DFT results

## Ba2Eu2BiAsO (I4mm)
r2SCAN+rVV10 results
average net Bader charge per Ba atom: 1.27 e
average net Bader charge per Eu atom: 1.33 e
average net Bader charge per Bi atom: -1.83 e
average net Bader charge per As atom: -1.91 e
average net Bader charge per O atom: -1.46 e

## ZrTa3Nb4 (P4/mmm)
r2SCAN results
average net Bader charge per Zr atom: 0.89 e
average net Bader charge per Ta atom: -0.23 e
average net Bader charge per Nb atom: -0.05 e

## Hf2SbTe2 (P21/m)
r2SCAN+rVV10 results
average net Bader charge per Hf atom: 1.61 e
average net Bader charge per Sb atom: -1.25 e
average net Bader charge per Te atom: -0.98 e

## ordered Mg4.5Zn0.5In (P4/mmm)
r2SCAN results
average net Bader charge per Mg atom: 1.02 e
average net Bader charge per Zn atom: -2.58 e
average net Bader charge per In atom: -3.30 e